DFT results

[MACE-MPA-0 (machine-learned potential)] trigonal In2Ti4CN in P-3m1, uniaxial [11-20] strain of -3%: strain-induced change in total energy = 9.676 meV/atom, σ (uniaxial, tension positive) = -7.040 GPa
[PBE] tetragonal Ti2SrSnO6 in P4mm: conduction-band effective mass = 0.91 m_0
[PBE] hexagonal Co6LiP4 in P-6m2, +1.5% (10-10) biaxial strain: density of states N(E) averaged over approximately E_F ± 0.4 eV = 0.614 states/eV per atom, strain-induced change in total energy = 5.489 meV/atom, direction-averaged in-plane stress σ_ip (positive for tension) = 5.265 GPa
[MACE-MPA-0 (machine-learned potential)] tetragonal Ti2EuCaO6 in I-42m: atomic volume = 12 Å^3/atom
[r2SCAN] CsCl-type AlRu: density of states N(E) averaged over approximately E_F ± 0.2 eV = 0.758 states/eV per atom, average Fermi velocity = 5.804 10⁵ m/s
[PBE] Mg2SiSe6S, sheet, +0.75% biaxial strain in its plane (remark: doubtful: the cells may differ in a second way, such as a distortion that only some of them made, so their differences needn't come from the stated change): E_vac − E_VBM = 6.0 eV
[r2SCAN] trigonal TiZrHfN3 in P3m1, -1.6% (0001) biaxial strain: density of states N(E) averaged over approximately E_F ± 0.4 eV = 0.335 states/eV per atom, strain-induced change in total energy = 9.750 meV/atom, direction-averaged in-plane stress σ_ip (positive for tension) = -8.684 GPa
[revTPSS] Sn2ZrTiO6 in P4mm (remark: doubtful: it includes the strain energy of another functional's geometry): enthalpy of formation = -2.4 eV/atom